Computed values

DFT-HSE06 predicts that MgCd4Te5 [I-4m2] has a calculated minimum vertical gap between the valence and conduction bands of 1.85 eV.
DFT-r2SCAN predicts that Be<sub>4</sub>Mg<sub>2</sub>CN<sub>2</sub>F<sub>2</sub> [I4/mmm] has a magnetization M of 0.00 μ_B/atom.
r2SCAN+rVV10 predicts that WMoSe2S2 [Pmc21] has a formation energy per atom of -0.81 eV/atom.
r2SCAN+U predicts that NiBeO<sub>2</sub> [Fdd2] has a shear elastic modulus of 84 GPa and a Young modulus of 216 GPa.
r2SCAN+rVV10 gives Mo<sub>2</sub>C<sub>8</sub>O<sub>2</sub>NCl<sub>4</sub> [P2/m] (remark: the magnetic order is undecided) a magnetization M of 0.02 μ_B/atom.
DFT-r2SCAN gives Zn<sub>2</sub>Cu<sub>3</sub>AsO<sub>6</sub> [R-3c] a formation energy per atom of -1.15 eV/atom.
DFT-r2SCAN gives PdLiH<sub>2</sub> [I4<sub>1</sub>/amd] a shear elastic modulus of 45 GPa and a Young modulus of 117 GPa.
In experiments on SiP (Cmc21), the density is 2.4 g/cm³ (powder). DFT-r2SCAN gives SiP [P42/m] a theoretical density of 2.33 g/cm^3, an energy above the convex hull of competing phases of 55 meV per atom and a cohesive energy of 4.16 eV/atom.
r2SCAN+rVV10 predicts that the (201) facet of CS<sub>2</sub> [Cmce] has a surface energy γ of 0.11 J/m2.
r2SCAN+rVV10 gives Bi<sub>2</sub>Tl [P6/mmm] a magnetization M of 0.00 μ_B/atom.
r2SCAN+rVV10 predicts that Cd<sub>2</sub>Hg [P6<sub>3</sub>/mmc] has an average volume per atom of 22.2 Å3/atom.
DFT-r2SCAN gives Rh<sub>2</sub>Mo<sub>5</sub>Ti<sub>3</sub> [P4/mmm] (spin-orbit: if heavy) a line resistivity at 8 nm linewidth and 300 K (square cross-section, r2SCAN with any spin-orbit coupling correction) of 43.8 μΩ-cm.
DFT-r2SCAN predicts that Bi<sub>2</sub>Y<sub>5</sub>O<sub>6</sub>F<sub>9</sub> [Cmc2<sub>1</sub>] has a formation energy per atom of -3.65 eV/atom.
DFT-r2SCAN predicts that Al<sub>4</sub>AgNa<sub>2</sub>Si<sub>2</sub> [P4/nmm] has an average volume per atom of 19.9 Å3/atom.
Boltzmann equation in r2SCAN predicts that AlSiCN [Pmn2<sub>1</sub>] (temperature: 300, grain: 20) has an orientation-averaged phonon thermal conductivity at 300 K from r²SCAN Boltzmann transport calculations of 255.10 W/m-K, a lowest principal lattice thermal conductivity at 300 K from the phonon Boltzmann equation with r2SCAN force constants of 235.01 W/m-K, a ratio of κ<sub>L</sub> in the most conductive direction to that in the least conductive at 300 K (Boltzmann transport, r²SCAN) of 1.25, a mean phonon Γ/ω at 300 K (r2SCAN BTE) of 0.18 %, a relative coherence contribution to the lattice thermal conductivity at 300 K (BTE, r2SCAN) of 0.05 % and a direction-averaged κ<sub>L</sub> (r2SCAN, 300 K, 20 nm grains) of 27.5 W/m-K.
DFT-HSE06 predicts that CuBeGaSe3 [Cm] has a calculated minimum vertical gap between the valence and conduction bands of 1.79 eV, a theoretical density of 5.16 g/cm^3 and an energy above the convex hull of competing phases of 28 meV per atom.